a-Al2O3-La2O3-ZrO2 (34.9 mol% La2O3 and 16.5 mol% ZrO2, balance Al2O3) | DFT-r2SCAN (remark: a learned potential made the glass) | static dielectric constant: 15.7
amorphous SrO-doped ZrO2 (11 mol% SrO) | r²SCAN+rVV10 (remark: a learned potential made the glass) | density: 5.305 g/cm³ | Young's modulus: 126 GPa | mean coordination of the cations: 6.49 | mean bond length: 2.184 Å | formation energy: -3.64 eV/atom